DFT results

[GW (G0W0 from HSE06)] tetragonal Zn2Cd2SeTe3 (space group P-4m2, no. 115): calculated band gap = 1.94 eV
[TM] orthorhombic TaCu2LiSeS3 (space group Imm2, no. 44) (remark: doubtful: it includes the strain energy of another functional's geometry): energy relative to the Cm ordering = 1.513 meV atom⁻¹
[HSE06] rhombohedral Cu6SrF8 (space group R-3, no. 148), +2.25% biaxial strain in (0001), no Poisson relaxation: calculated band gap = 1.87 eV
[OFR2] trigonal Sn3TaTe8 (space group P-3m1, no. 164) (remark: doubtful: it includes the strain energy of another functional's geometry): formation energy = -0.15 eV/atom
[HSE06] monoclinic AcLaBa2O4I2 (space group Pm, no. 6), Amm2 chemical order, 53% hetero-pairs: unit-cell parameter a = 6.093 Å, b-axis length = 6.094 Å, unit-cell parameter c = 7.843 Å, theoretical density = 5.928 g cm⁻³, mean nearest-neighbour distance = 2.685 Å
[PET-OMAD-S+D3(BJ) (machine-learned potential)] YInS3 (space group Cmc21): formation energy = -1.42 eV/atom
[r2SCAN] tetragonal CoPt7 (space group I4/mmm, no. 139) (remark: not the ground state): N(E) within ~0.4 eV of EF = 1.107 states/eV per atom, maximum site-projected spin moment = 2.402 μ_B
[HSE06] ZrNbC2 (space group P-6m2), at 5 GPa: N(E) within ~0.2 eV of EF = 0.397 states/eV per atom, average Fermi velocity = 5.847 10⁵ m/s
[rVV10] trigonal W3TiS7Te (space group P3m1, no. 156): V/N = 19.7 Å³/atom
[PBEsol] rhombohedral Ga3In2P2Sb3 (space group R3m, no. 160): formation energy = -0.11 eV/atom
[PBEsol] monoclinic Bi4ScY3O12 (space group Pm, no. 6): formation energy = -2.31 eV/atom
[HISS] cubic iron monoaluminide (FeAl) (space group Pm-3m, no. 221), -1% [110] uniaxial strain (remark: doubtful: the cells may be in different spin or electronic states, so their differences needn't come from the stated change): magnetization M = 0.45 μB/atom
[PET-OMat-S (machine-learned potential)] tetragonal Ni2RhTa (space group P4/mmm, no. 123): formation energy = -0.44 eV/atom
[PBEsol] hexagonal Mn6BGe2 (space group P-62m, no. 189): magnetization M = 0.79 μB/atom
[r2SCAN] monoclinic NbTa7C4 (space group Pm, no. 6): V/N = 13.8 Å³/atom
[PBEsol] tetragonal LiPt4Sc5 (space group P4/mmm, no. 123), (001) in-plane biaxial strain of -0.8% (remark: doubtful): E(ε) − E(0) = 1.832 meV atom⁻¹
[r2SCAN] Ti4Ir2Co4NiPtAl4 (space group I-42m): unit-cell parameter a = 5.988 Å, unit-cell parameter c = 11.94 Å, theoretical density = 9.101 g cm⁻³, mean nearest-neighbour distance = 2.567 Å, shortest bond length from Ni to its first coordination sphere = 2.551 Å, distance from nickel to the furthest atom in its first coordination sphere = 2.555 Å
[r2SCAN] Fe4Sb5O13 (space group P-1), on the lattice of Fe4As5O13: N(E) within ~0.4 eV of EF = 0.180 states/eV per atom, spin polarization near the Fermi level = -99.90 %, maximum site-projected spin moment = 3.990 μ_B
[r2SCAN] tetragonal Bi2Sr5OTe (space group P4/mmm, no. 123), under 1.5 GPa: unit-cell parameter a = 4.925 Å, unit-cell parameter c = 12.00 Å, theoretical density = 5.702 g cm⁻³, mean nearest-neighbour distance = 2.964 Å, shortest bond length from Te to its first coordination sphere = 3.174 Å, distance from tellurium to the furthest atom in its first coordination sphere = 3.482 Å
[HSE06] trigonal TiHf4S4Se6 (space group P3m1, no. 156): calculated band gap = 0.55 eV
[v2-sregTM] tetragonal Ti4N3 (space group I4/mmm, no. 139): N(E) within ~0.2 eV of EF = 0.546 states/eV per atom
[HSE06] orthorhombic IrAsTe (space group Pca21, no. 29), -1.5% [010] uniaxial strain: photon energy at which the absorption coefficient reaches 10 μm⁻¹ = 2.468 eV, reflectance R at λ = 589 nm = 39.22 %, real refractive index (589 nm) = 4.350, 589 nm extinction coefficient = 0.075, real refractive index (193 nm) = 2.124, 193 nm extinction coefficient = 2.599
[PBEsol] trigonal silver aluminum sulfide (AgAlS2) (space group P3m1, no. 156), [1-100]–[0001] shear strain: +4.5%: directionally averaged hole effective mass (harmonic mean) = 0.681 m_0, E(ε) − E(0) = 2.743 meV atom⁻¹, shear stress = 1.092 GPa
[r2SCAN+D3(BJ)] rhombohedral InPS2 (space group R-3m, no. 166) (remark: doubtful: it includes the strain energy of another functional's geometry): formation energy = -0.08 eV/atom
[PBEsol] Co2CrGe Heusler alloy, -4.5% biaxial strain in (110), no Poisson relaxation: magnetization M = 1.00 μB/atom
[PBEsol] CaPbTe2 (space group P4/mmm), on the lattice of CaSnTe2: electron effective mass m* = 0.12 m_0
[LDA] rhombohedral manganese(III) chloride (MnCl3) (space group R-3, no. 148): magnetization M = 1.00 μB/atom
[HSE06+D3] C7H8O2Te (space group P-1), -0.75% uniaxial strain along [010]: distance from oxygen to the furthest atom in its first coordination sphere = 1.422 Å, strain averaged over the two transverse directions = 0.305 %
[HSE06] Sr3V2O8 (space group R-3m) (remark: doubtful): directionally averaged hole effective mass (harmonic mean) = 2.068 m_0
[PET-OMat-S (machine-learned potential)] YFeGa5 (space group P4/mmm): lowest zone-center optical phonon frequency (negative if imaginary) = 78.51 cm⁻¹
[HSE06] tetragonal zinc aluminum telluride (ZnAl2Te4) (space group P-42m, no. 111): elastic stiffness c33 = 54.16 GPa, elastic stiffness c44 = 27.97 GPa, Poisson's ratio from the Hill-averaged bulk and shear moduli = 0.246, aggregate compressional wave velocity VP = 3.694 km s⁻¹, transverse sound velocity vt of the polycrystalline aggregate = 2.144 km s⁻¹, elastic-constant Debye temperature TD = 226.0 K
[HSE06] triclinic Ga2HgSSe3 (space group P1, no. 1): calculated minimum direct band gap = 2.025 eV, directionally averaged hole effective mass (harmonic mean) = 0.359 m_0